Computed values

CdZn5S3Te3 [P3m1]
functional: DFT-r2SCAN
remark: without LO-TO splitting
highest Γ-point phonon frequency: 326 1/cm

MgSiAs₂ (magnesium silicon arsenide) [Pna2₁]
functional: MACE-MPA-0 (machine-learned potential)
remark: without LO-TO splitting
highest Γ-point phonon frequency: 374 1/cm